[LDA] Ca3VN3(001) slab [Cmcm], slab thickness = 5.0 Å (remark: doubtful: it includes the strain energy of another functional's geometry): surface formation energy = 1.03 J/m²
[HSE06] V4Al3(100) slab [I4/mmm], slab thickness = 7.8 Å (remark: doubtful: it includes the strain energy of another functional's geometry): surface formation energy = 2.50 J/m²
[HSE12] Sc5Ru4Au(101) slab [P4/mmm], slab thickness = 9.4 Å (remark: doubtful: it includes the strain energy of another functional's geometry): surface formation energy = 2.22 J/m²
[PET-OMat-S (machine-learned potential)] AuCuSn3(110) slab [P-1], slab thickness = 7.6 Å: surface formation energy = 0.46 J/m²
[PBEsol] Ga3AlBAs5(010) slab [Cm], slab thickness = 5.8 Å: surface formation energy = 0.76 J/m²
[rev-vdW-DF2] Hf4TiC5(100) slab [I4/m], slab thickness = 7.2 Å (remark: doubtful: it includes the strain energy of another functional's geometry): surface formation energy = 2.78 J/m²
[BLYP] In4AlN2As3(11-20) slab [R3m], slab thickness = 3.9 Å (remark: doubtful: it includes the strain energy of another functional's geometry): surface formation energy = 0.20 J/m²
[HSE06] Pb5S3Se2(110) slab [C2/m], slab thickness = 8.0 Å: surface formation energy = 0.32 J/m²
[PET-MAD-S 1.6 (machine-learned potential)] BaSnS3 [Pnma], (001) surface, 14.5 Å film: surface formation energy = 0.64 J/m²
[PBEsol] SrAg2Te2(11-20) slab [P-3m1], slab thickness = 9.3 Å: surface formation energy = 0.38 J/m²
[SevenNet-l3i5 (machine-learned potential)] Au3In2Bi(010) slab [Cmcm], slab thickness = 3.8 Å: surface formation energy = 0.34 J/m²
[PBEsol+SOC] Ru3CoAl4 [I4/mmm], (100) surface, 6.2 Å film (remark: doubtful: it includes the strain energy of another functional's geometry): surface formation energy = 2.54 J/m²